{"compound": "the reaction Ru(cymene)(tmm)* → Ru(cyclo[C(C(CH3)2)CHCHC(CH3)CHCH])(tmm)* + H* on Ru(0001) precovered with 7.5 CO per nm²", "system": "1.59 nm² cell, cymene: p-cymene, tmm: trimethylenemethane", "method": "harmonic transition-state theory on optB88-vdW//rev-vdW-DF2", "remark": "the same calculation in rev-vdW-DF2 missed its lab check on clean surfaces' barriers; the barrier may be far too high, as the path may not begin at the reactant's lowest pose; any barrier to entering the layer is left out; may be too fast, as any rise to the separated fragments isn't counted", "log10 of the unblocked reaction probability per gas-surface encounter at 300 °C (no blocking by the layer)": -0.1}
{"compound": "Ga dangling bond backed by two As atoms and one O atom near the Al₂O₃ interface with the cation-terminated (001) face of In₀.₅Ga₀.₅As", "system": "0.5 Å into the In0.5Ga0.5As from interface 2, the lower cation-terminated (001) face of In0.5Ga0.5As against Al2O3, total charge 0, reaction: Ga-F + H2O → Ga-OH + HF", "method": "HISS", "remark": "one path at one site in one model; an end point may not be fully relaxed; the climb out of an intermediate well exceeds this barrier; more than one step, with one saddle converged; the path dips below its start; not checked against measurements", "Ea (forward) [eV]": 0.50}
{"compound": "cubic hafnium carbide", "space_group": "No. 225", "system": "Na diffusion via vacancies, on Hf's site, paired with a vacancy of Hf", "method": "PBEsol on r²SCAN geometries", "remark": "not checked against measurements; a lower path may be missing; activation energies built on it missed their lab check", "Em (3D) [eV]": 5.88, "peak energy of the highest impurity–vacancy exchange step, measured from the most strongly bound impurity–vacancy pair [eV]": 4.73}
{"compound": "Zn4SeS3", "space_group": "P-43m", "system": "Sn on S's site, an ordered alloy", "method": "DD-RSH-CAM", "nearest-neighbour Sn–Zn distance, charge state 0 [angstrom]": 2.61, "off-centre displacement of the Sn atom at charge 0 [angstrom]": 0.01, "nearest-neighbour Sn–Zn distance, charge state -1 [angstrom]": 2.51, "off-centre displacement of the Sn atom at charge -1 [angstrom]": 0.03, "nearest-neighbour Sn–Zn distance, charge state -2 [angstrom]": 2.46, "off-centre displacement of the Sn atom at charge -2 [angstrom]": 0.03}
{"compound": "hexagonal La₂O₃(0001) hydroxylated to 10.0 OH groups/nm²", "system": "surface O atom (bonded to H and 2 La; donating an H bond to S; 0.1 Å below the adsorbate-free surface's top heavy atom; one of 2 alike) beside reacted H2S (split into SH (on La) and H (on O)), coverage 0.83 per nm²", "method": "HSE06 ΔSCF on r²SCAN+rVV10 geometries", "remark": "its lab check passed, but had no case like this; one of several forms of this termination; the surface is metastable, as it has a lower form; the substrate's O line converged slowly; other products may be lower; a little less sure, as it converged slowly", "O 1s chemical shift referenced to the substrate's own O 1s line [eV]": 1.51}
{"compound": "gaseous PH2(vinyl)", "system": "name: vinylphosphine", "method": "G0W0@ωB97X-D3(BJ)//ωB97X-D3(BJ)", "remark": "not checked against measurements", "EB of occupied level 8 (numbered from the HOMO, degenerate levels grouped) [eV]": 21.0, "EB of occupied level 9 (numbered from the HOMO, degenerate levels grouped) [eV]": 24.8}
{"compound": "α-quartz SiO₂(10-10) at 7.6 vicinal silanol groups/nm²", "system": "etch step (*O)3SiF + HF(g) + NH3(g) → (*O)2SiF2 + *OH + NH3(g) (HF breaking the Si-O back bond, with NH3 as the proton's relay), 1.31 nm² cell", "method": "r²SCAN+rVV10", "remark": "this method missed its lab check on barriers; a higher saddle may lie on the way; the reference surface relaxed to a lower form", "relative TS energy (separated reactants = 0) [eV]": -0.35, "ΔE‡_rev (from an intermediate) [eV]": 0.08}
{"compound": "monoclinic hafnium oxide", "space_group": "No. 14", "system": "Zr-Cu pair (Zr_Hf–Cuᵢ), charge +2, spin 1/2, about C1 symmetry, nucleus: Hf with 7 O at 2.04 to 2.23 Å and 1 Cu at 2.55 Å, 2.55 Å from the atom with the most spin, the higher in isotropic coupling's size of 2 such", "method": "r²SCAN on HSE06 geometries", "remark": "hardly checked against measurements for such a metal; the isotropic part lacks core polarization", "A_iso(¹⁷⁷Hf) [MHz]": -5.87, "axial part (A∥ − A_iso)/2 of the ¹⁷⁷Hf hyperfine tensor [MHz]": -0.32}
{"compound": "GaP (F-43m) with a substitutional selenium concentration of 1.5×10²¹ cm⁻³ (6.25% of the phosphorus sublattice)", "system": "periodic array of neutral dopants, at the undoped r2SCAN lattice, no spin-orbit coupling", "method": "r2SCAN", "remark": "the same calculation in HSE06 missed its lab check; the sampled k-points may miss some valleys", "optical mass of the pristine host at the same free-electron density with compensating jellium [m_0]": 0.401, "unscreened Drude plasma energy with the dopants replaced by jellium at the same free-electron density [eV]": 2.30}
{"compound": "HfO₂:(Ca,W) in the polar Pca2₁ phase, on 6.25% and 6.25% of cation sites respectively", "system": "stress-free, one quasi-random Hf28Ca2W2O64 cell", "method": "PBEsol", "remark": "not checked against measurements", "bulk modulus (Voigt–Reuss–Hill average) [GPa]": 202, "Hill average of the shear modulus, μH [GPa]": 104}
{"compound": "the aqueous cleavage of the Si-N bond of Si(NH2)2-NH in the ring Si(NH2)2NH(SiH2NH)3 (a cluster model of silicon nitride) by acid hydrolysis with H3O⁺", "system": "3 further explicit waters, etchant at 1 mol/L, a second alternative to the lowest path found, associative path", "method": "LC-ωPBE-D3(BJ)/SMD//B3LYP-D4", "remark": "this method missed its lab check; ωB97M-V's Si-N barriers are far below those from measured etch rates", "activation free energy at 25 °C (largest rise from the reactants or any earlier minimum) [kJ/mol]": 65.7}
{"compound": "EtOH adsorbed on GaN(10-10), with one F on each top Ga and one H on each top N", "system": "coverage 1.01 per nm², intact", "method": "r²SCAN+rVV10", "smallest H-acceptor separation among surface-donated N-H···O hydrogen bonds [angstrom]": 2.03, "largest change in d(C–O) from the free to the adsorbed molecule [angstrom]": 0.015}
{"compound": "(0001) surface of β-Si₃N₄ terminated by F (6.0 nm⁻²) and NH (6.0 nm⁻²)", "system": "etch step (*N)SiF3 + HCl(g) → *NH + SiClF3(g) (HCl breaking the last Si-N back bond; once the site has reacted with 2 HF), 1.50 nm² cell", "method": "HSE06-D3(BJ)//r²SCAN+rVV10", "remark": "r2SCAN+rVV10 missed its lab check on barriers", "E_act (adsorbed reactants → TS) [eV]": 1.40, "relative TS energy (separated reactants = 0) [eV]": 1.11, "reverse barrier from the adsorbed products [eV]": 1.69}
{"compound": "SiH₂I adsorbed on Co/Si-terminated CoSi(100) precovered with 1.9 (EtCp) per nm²", "system": "1.56 nm² cell", "method": "r²SCAN+rVV10//rev-vdW-DF2", "remark": "the same calculation in rev-vdW-DF2 missed its lab check on clean surfaces; the slab's lower magnetic state isn't used", "ΔE_form with SiH₄, HI and H₂ gases as the energy reference [eV]": -3.05}
{"compound": "Ga-Zn-O in the amorphous phase (Ga:Zn at. ratio 1:5)", "system": "O atom (of those within 4 Å) whose 1s level changes most at an O vacancy holding one H (charge +1)", "method": "HSE06 ΔSCF on r²SCAN geometries", "remark": "not checked against measurements; a learned potential made the glass; without the cell's charged background, about 0.2 eV higher per unit of positive charge; some sites include a lasting rearrangement of the glass", "mean shift in O 1s core-electron binding energy (ΔCEBE) across 22 sites, measured from the oxygen average in the defect-free film [eV]": 0.15, "O 1s binding energy minus its mean over O atoms in the defect-free film, lowest of 22 sites [eV]": -0.69, "ΔBE(O 1s) relative to the O mean in the defect-free film (max of 22 sites) [eV]": 0.96, "ΔEB(O 1s) averaged over the 7 sites with a first coordination shell of 1 Ga and 2 Zn, measured from the mean O value in the film without defects [eV]": -0.11, "ΔEB(O 1s) averaged over the 7 sites with a first coordination shell of 1 Ga and 3 Zn, measured from the mean O value in the film without defects [eV]": 0.65, "O 1s core-level shift (CLS) averaged over the 4 sites with 3 Zn as bonded neighbours and referenced to the mean O binding energy in the defect-free film [eV]": -0.53}
{"compound": "4H-silicon carbide", "space_group": "No. 186", "system": "S-N pair (S_C–Nᵢ), 4H polytype, charge 0, spin 1/2, on the hexagonal site of C, about C1 symmetry, nucleus: Si with 4 C at 1.88 to 1.89 Å and 1 Si at 2.63 Å, 2.63 Å from the atom with the most spin", "method": "HSE06", "remark": "this charge is never the stable one", "N↑ − N↓ in the atom's Voronoi cell [electrons]": 0.060, "p-orbital spin population in the atom's PAW sphere [electrons]": 0.004, "d-orbital spin population in the atom's PAW sphere [electrons]": 0.014}